| formula | symmetry | method | remark | energy of mixing from Ti5W and Hf5W in the Cmmm structure [meV/atom] |
|---|---|---|---|---|
| Hf3Ti2W | Cmmm, No. 65 | r²SCAN-L | doubtful: the cell and its end members may not have kept one structure | 39.50 |